Calculated properties

Calculations on a surface Ti atom (bonded to 2 O and 3 N, and to O of the adsorbate; 1.1 Å below the adsorbate-free surface's top heavy atom; one of 3 alike) beside reacted butanal (turned into C4H9O2 (with OH from the slab, on Ti)) on TiN(111), with a full layer of O in the places of the next N, and H on one O in three (coverage 1.08 per nm²) with r²SCAN ΔSCF on r²SCAN+rVV10 geometries (remark: its lab check passed, but had no case like this; an idealized termination; its calibration, in a metal, may not carry over; other products may be lower) yield a core-level Ti 2p3/2 binding energy (from the Fermi level, calibrated to one measured line) of 454.99 eV.
With transition-state theory on HSE06-D3(BJ)//r²SCAN+rVV10, we obtain for PH3 adsorbed on Si(110) covered by a monolayer of hydrogen (one atom bound to each uppermost Si) (1.25 nm² cell) (remark: not checked against measurements) a log10 of the rate constant of molecular desorption in s⁻¹ (150 °C) of 12.2, a log10 of the rate constant of molecular desorption in s⁻¹ (250 °C) of 12.5, a log10 of the rate constant of molecular desorption in s⁻¹ (350 °C) of 12.6 and a log10 of the rate constant of molecular desorption in s⁻¹ (450 °C) of 12.7.
Calculations on the gas-phase reaction Al(CH3CH(CH3)O)(CH3)2 + Si(OCH3)(OSiH3)3 → Al(CH3CH(CH3)O)(CH3O)(CH3) + Si(CH3)(OSiH3)3 (second reactant: a molecular model of a methoxy group; surface modeled: silica) with PBE0-D3(BJ)//ωB97X-D3(BJ) (remark: not checked against measurements) yield a reaction enthalpy at 298 K of -28.3 kJ/mol.
Calculations on gaseous Fe(CO)(NO)⁻ (singlet, anion of: carbonyl(nitrosyl)iron) with ωB97X-D3(BJ) yield a zero-point energy of 0.374 eV, a lowest harmonic wavenumber of 43 cm-1 and a highest harmonic wavenumber of 1890 cm-1.
With r²SCAN + Boltzmann transport, we obtain for clean, flat fcc Cu(511) surface (primitive surface cell) (remark: this method missed its lab check) a diffuseness 1 - p of electron scattering (share of drift momentum lost, 0 if specular) of 0.502, an added resistivity times thickness per surface of a thick film (averaged over current directions) of 6.02 μΩ cm nm, an added resistivity times thickness per surface of a thick film (current along [01-1]) of 4.05 μΩ cm nm, an added resistivity times thickness per surface of a thick film (current along [2-5-5]) of 7.99 μΩ cm nm, a diffuseness 1 - p of electron scattering (share of drift momentum lost, 0 if specular) (before relaxation) of 0.514 and an added resistivity times thickness per surface of a thick film (if it were fully diffuse) of 11.99 μΩ cm nm.
With rev-vdW-DF2//r²SCAN+rVV10, we obtain for the reaction Zr* + pyridine(g) → Zr(py)* (py = pyridine) at the added Zr atom (originally bonded to 6 F) on (100) surface of β-ZrF₄ with one ZrF₄ unit added (1.54 nm² cell) (remark: not checked against measurements) a reaction energy of the ligand's uptake of -1.65 eV.
With B3LYP-D4/C-PCM with no outer waters, we obtain for [Al(C₄H₂O₄)(H₂O)₄]+ in aqueous media (octahedral, singlet, ligand bound by 2 carboxyl O; ligand, in any protonation state: maleate) a highest harmonic wavenumber of 3812 cm-1.
Calculations on polar orthorhombic (Pca21) Hf₀.₅Zr₀.₅O₂ with Ge on 6.25% of the cation sites ((111) film at 0% biaxial strain, one quasi-random Hf15Zr15Ge2O64 cell, uniform polarization reversal with oxygen crossing the cation planes, through Pbcm) with PBEsol (remark: the same calculation in r2SCAN+rVV10 missed its lab check; real films switch at far lower fields) yield an intrinsic coercive field from the path's steepest slope (forward) of 17.4 MV/cm and an intrinsic coercive field from the path's steepest slope (backward) of 18.5 MV/cm.
With scalar-relativistic CCSD(T), we obtain for an isolated system of one neutral rhenium atom and one neutral platinum atom (lowest electronic state found, relative to the separate atoms) (remark: not checked against measurements; lacks spin-orbit coupling, which matters here) an interaction energy (1.8 Å apart) of 3.388 eV and an interaction energy (2 Å apart) of -1.356 eV.
With r²SCAN+SOC + Boltzmann transport with a constant mean free path, we obtain for Li₂PtIn [F4̄3m] (r2SCAN structure) (remark: the same calculation in r2SCAN missed its lab check; the mean Hall coefficient's sign depends on the scattering that is assumed) an ordinary weak-field Hall coefficient at 295 K (negative if electron-like) of -0.239 ×10⁻¹⁰ m³/C.
With HSE06 on r²SCAN geometries, we obtain for P42/mnm SnO₂ with [Ta_Sn] = 1.1×10²¹ cm⁻³ (4.17% of Sn sites) (periodic array of neutral dopants, at the undoped r2SCAN lattice, no spin-orbit coupling) (remark: this method missed its lab check; the Fermi level is uncertain) a Fermi level above the valence band edge of 4.143 eV and a rise of the absorption edge of 1.508 eV.
Calculations on the reaction Ru(tmm)(CO)3 → Ru(tmm)(CO)2* + CO (Ru(tmm)(CO)3 = tricarbonyl(trimethylenemethane)ruthenium) on amorphous TiO₂ surface bearing 4.1 OH groups per nm² (1.46 nm² cell) with optB88-vdW//r²SCAN+rVV10 (remark: not checked against measurements; one patch of a glass that a learned potential made) yield a reaction energy (from the separated reactants to the adsorbed products) of 0.34 eV, a reaction energy (from the separated reactants to the separated products) of 0.67 eV, a reaction energy (from the separated reactants to the separated products, with the surface annealed) of 0.61 eV and a desorption energy of the gaseous product of 0.34 eV.
Calculations on the gas-phase DEA reaction MnCl₂ + e⁻ → MnCl⁻ + Cl with B2GP-PLYP-D3(BJ)//ωB97X-D3(BJ) (remark: not checked against measurements) yield a thermochemical threshold energy at 0 K of 3.11 eV.
Calculations on HCOOH adsorbed on an amorphous Si₂N₂O surface terminated with 1.7 NH₂, 3.4 OH and 3.4 NH groups per nm² (coverage 0.85 per nm², intact) with ωB97M-V//r²SCAN+rVV10 (remark: not checked against measurements; one small patch, and a learned potential made the glass; the surface is metastable, as it has a lower form) yield an adsorption energy (negative if bound) of -0.87 eV.
Calculations on an O atom (bonded to 1 In and 2 Ga at 1.82 to 2.15 Å) in amorphous In-Ga-Zn oxide (In:Ga:Zn = 1:3:2) (defect-free, quenched sample 5) with r²SCAN with semicore states (remark: such values missed their lab check; a learned potential made the glass) yield a quadrupole coupling C_Q of ¹⁷O of 5.55 MHz.
Calculations on a bilayer of PtSSe (S-Pt-Se from the bottom) on H-MoTe2 in AbA CbA stacking (sites lettered from the bottom, anions in capitals, strained to a common lattice) with rev-vdW-DF2 (remark: not checked against measurements) yield an electrostatic potential step (vacuum above minus below) of 206.7 mV, an interlayer shear mode of rigid layers of 19.4 cm-1 and an interlayer breathing mode of rigid layers of 23.6 cm-1.
With ωB97M-V//ωB97X-D3(BJ), we obtain for the gas-phase dissociation WH2F3⁻ → WH2F2 + F⁻ (remark: not checked against measurements; a ground state's spin is unsure; spin-contaminated) a dissociation energy at 0 K of 3.59 eV.
With PBEsol + Boltzmann transport with a constant mean free path, we obtain for yttrium tetraboride [P4/mbm] (r2SCAN structure) (remark: the same calculation in r2SCAN missed its lab check; so anisotropic that a polycrystal's value can lie far from the mean) an ordinary weak-field Hall coefficient at 295 K (negative if electron-like) (field along a) of -1.57 ×10⁻¹⁰ m³/C, an ordinary weak-field Hall coefficient at 295 K (negative if electron-like) (field along c) of -14.3 ×10⁻¹⁰ m³/C and an ordinary weak-field Hall coefficient at 295 K (negative if electron-like) (averaged over directions) of -5.81 ×10⁻¹⁰ m³/C.
With PBE0-D3(BJ)//ωB97X-D3(BJ), we obtain for the gas-phase EI fragmentation pathway Ga(NCO)₃ + e⁻ → [Ga(NCO)₂]⁺ + NCO + 2e⁻ (remark: not checked against measurements) a thermochemical threshold energy at 0 K of 12.18 eV.
With RPBE//rev-vdW-DF2, we obtain for the reaction C2H2* → 2 CH* on Ir(111) precovered with 16.5 Si per nm² (1.03 nm² cell) (remark: the surface itself rearranges; the layer has a lower arrangement that the search missed; the layer is metastable) an activation barrier from the adsorbed reactant of 1.91 eV.
With LAK on r²SCAN geometries, we obtain for an H atom (of a hydroxyl; nearest O at 0.968 and 2.55 Å; its O has In at 2.14 Å (which has 6 O), In at 2.31 Å (6 O)) at interstitial H (charge -1; as a hydroxyl; nearest metals In at 2.6 Å, Ga at 2.8 Å, Ga at 2.8 Å, In at 2.9 Å and Ga at 3.0 Å) in In-Ga-O in the amorphous phase (In:Ga at. ratio 3:1) (remark: such values missed their lab check, which had only other elements; a learned potential made the glass; it may ionize in a larger cell; metals trap two of the electrons, and in HSE06 such forms are almost never as stable as charge +1) a quadrupole coupling C_Q of ²H of 0.299 MHz and a field-gradient asymmetry η of 0.01.
Calculations on an O atom (bonded to 4 In at 2.20 to 2.36 Å) in amorphous indium gallium zinc oxide with an atomic ratio of In:Ga:Zn = 2:1:2 (defect-free, quenched sample 3) with r²SCAN with semicore states (remark: such values missed their lab check; a learned potential made the glass) yield a quadrupole coupling C_Q of ¹⁷O of -2.44 MHz.
With ωB97M-V//ωB97X-D3(BJ), we obtain for gas-phase PO₂Br fragmenting into PO₂ and atomic bromine (remark: not checked against measurements) a bond dissociation energy at 0 K of 2.76 eV.
Calculations on the surface step NH₃* + Cl* ⟶ NH₂* + HCl* on NiSi₂(111) terminated by Si with harmonic transition-state theory on r²SCAN+rVV10//rev-vdW-DF2 (remark: the same calculation in rev-vdW-DF2 missed its lab check on barriers; a lower minimum lies just before the saddle) yield a log10 of the forward rate constant in s⁻¹ (200 °C, per site at unit coverages) of 2.7, a log10 of the forward rate constant in s⁻¹ (300 °C, per site at unit coverages) of 4.9 and a log10 of the forward rate constant in s⁻¹ (400 °C, per site at unit coverages) of 6.5.